Formula, Space group, Case, Theory, Remark, Result
amorphous Al2O3 with 7.2 F per nm², -, "etch step *AlF2 + HF(g) → *AlF2-F + H (on 1 O) (HF splitting its H-F bond), at a site with one Al that starts bonded to F at 1.65, F at 1.72, O at 1.79 and O at 1.82 Å, 1.11 nm² cell", r2SCAN+rVV10, "not checked against measurements; one patch of a glass that a learned potential made; one site of one small amorphous model; other bonds change too; the surface is metastable, as it has a lower form", "energy of the same dissociation (from the separated reactants to its lowest product found, which may be bonded otherwise than in the equation) -2.09 eV"
reaction Ir(EtCp)(chd)(g) + 9/2 CH3OH(g) → Ir(s) + 13/2 C2H4(g) + 9/2 HCHO(g), -, "chd: 1,3-cyclohexadiene", r2SCAN+rVV10//rev-vdW-DF2, "this method missed its lab check, putting depositions too far uphill", electronic reaction energy 7.10 eV; reaction free energy with each gas at 1 bar (200 °C) 1.92 eV; reaction free energy with each gas at 1 bar (300 °C) 1.01 eV; reaction free energy with each gas at 1 bar (400 °C) 0.10 eV
clean adatom/rest-atom reconstructed Si(111)-(2×2) after uptake of 5.9 HBr/nm², -, "removal of one surface atom as SiBr2(g), surface area of 1.53 nm² per cell", HSE06//r2SCAN+rVV10, "not checked against measurements; a rebuilt layer, which a real surface needn't reach; an upper bound", "removal energy (at the easiest site found, with any ligands taken from the surface) 1.34 eV"
rhodium aluminide, No. 221, vanadium-for-Rh substitution, DFT-r2SCAN, -, Bader charge of V 0.32 e; magnetic moment of V 2.21 μB; relaxation volume 2.8 Å³; shortest V-Al distance 2.61 Å; shortest V-Rh distance 2.97 Å
(2×1)-reconstructed Ge(100) surface with each dimer atom capped by a single H, -, "etch step (*Ge)2Ge(OH)2 + H2O(g) + NH3(g) → (*Ge)Ge(OH)3 + *GeH + NH3(g) (H2O breaking the Ge-Ge back bond, with NH3 as the proton's relay; once the site has reacted with 1 H2O), simulation cell of 1.28 nm²", rev-vdW-DF2//r2SCAN+rVV10, not checked against measurements, "co-adsorption energy of both molecules before reaction (negative if bound) -0.98 eV; reaction energy (from the separated reactants to the separated products) 0.35 eV; reaction energy (from the separated reactants to the adsorbed products, before desorption) -0.16 eV; desorption energy of the gaseous product 0.51 eV"
α-cristobalite SiO2(101) with 4.9 single silanols per nm², -, "band of the bend of CH bonded to two C and Hf (the 6th highest in wavenumber of 6 such; 6 modes per cell) at the reacting site after the step O-H* + HfCp2Cl2 → O-Hf(C5H5)2Cl* + HCl, 1.6 nm² cell", DFT-PBEsol, not checked against measurements; the product may have lower forms, "infrared intensity (per cell, field normal to the surface) 35 km/mol"
4H-carborundum, -, "Be(Si) center, 4H polytype, charge -1, spin 1/2, on the hexagonal site of Si, about Cs symmetry, nucleus: C with 3 Si at 1.85 to 1.86 Å, with the most spin", DD-PBE0 on HSE06 geometries, -, isotropic ¹³C hyperfine coupling a 64.9 MHz; axial ¹³C hyperfine coupling b (A∥ = a + 2b) 49.6 MHz; net spin on the atom (in its Voronoi cell) 0.537 electrons
a-InGaZnO (In:Ga:Zn = 3:2:1), -, "O atom (neighbours Ga at 1.90 Å (which has 5 O), In at 2.15 Å (6 O), Zn at 2.20 Å (5 O), In at 2.27 Å (5 O)), quenched structure 3, no defects, broadening of 1 eV, energy axis shifted so the ZnO peak matches experiment", r2SCAN with a full core hole, not checked against measurements; a learned potential made the glass, peak cross-section of the O K-edge absorption (1st of 4 peaks) 1.26 Mb; peak cross-section of the O K-edge absorption (2nd of 4 peaks) 0.64 Mb; peak cross-section of the O K-edge absorption (3rd of 4 peaks) 0.60 Mb; peak cross-section of the O K-edge absorption (4th of 4 peaks) 0.41 Mb